DD-PBE0 on HSE06 geometries predicts that Fe on Ga's site next to interstitial H in wurtzite GaN in P63mc (charge 0, spin 2, about Cs symmetry, nucleus: Ga with 4 N at 1.93 to 1.96 Å, 2.75 Å from the atom with the most spin, mean of 2 alike) has a ⁶⁹Ga quadrupole coupling constant of -7.13 MHz and a Voronoi spin population of the atom of 0.002 electrons.